Task: estimate the B2GP-PLYP-D3(BJ)//ωB97X-D3(BJ) result for the gas-phase dissociative electron attachment e⁻ + SiMe(NEt2) → Si(NEt2)⁻ + CH3 (remark: not checked against measurements; a ground state's spin is unsure).
Answer: thermochemical onset at 0 K 2.91 eV

Task: estimate the PBE0-D3(BJ)//ωB97X-D3(BJ) result for the gas-phase dissociative electron attachment e⁻ + Zn(NEt2) → Zn + NEt2⁻ (remark: not checked against measurements).
Answer: thermochemical onset at 0 K -0.16 eV

Task: estimate the PBE0-D3(BJ)//ωB97X-D3(BJ) result for ion-pair production in the gas phase (e + CFClBr → CFCl⁺ + Br⁻ + e) (remark: not checked against measurements).
Answer: thermochemical onset at 0 K 8.78 eV

Task: estimate the ωB97M-V//ωB97X-D3(BJ) result for the Mo(CO)₅⁺ + CO + 2e⁻ channel in electron ionization of gas-phase Mo(CO)₆ (remark: not checked against measurements; far from the other functionals).
Answer: thermochemical onset at 0 K 9.43 eV

Q: What does PBE0-D3(BJ)//ωB97X-D3(BJ) give for dissociative electron capture by Se(SiH₃) to form Se + SiH₃⁻ in the gas phase (remark: not checked against measurements)?
A: The thermochemical onset at 0 K is 1.86 eV.

Task: estimate the B2GP-PLYP-D3(BJ)//ωB97X-D3(BJ) result for the PO₂⁻ + OH channel of dissociative attachment to PO₂(OH) in the gas phase (remark: not checked against measurements).
Answer: thermochemical onset at 0 K 1.13 eV

Q: What does r2SCAN-D4//ωB97X-D3(BJ) give for the CH₂Br⁻ + CH₃ channel of dissociative attachment to C₂H₅Br in the gas phase (parent molecule: bromoethane) (remark: not checked against measurements)?
A: The thermochemical onset at 0 K is 2.75 eV.

Q: What does ωB97M-V//ωB97X-D3(BJ) give for the gas-phase dissociative electron attachment e⁻ + HtBu-amd → (CH3)3CNHC(CH2)NC(CH3)3 + H⁻ (parent molecule: N,N'-di-tert-butylacetamidine) (remark: not checked against measurements)?
A: The thermochemical onset at 0 K is 3.33 eV.